compound; space group; method; total magnetic moment per atom [μB per atom]
Mg4 Na1 Pd5; #123; PBEsol; 0.00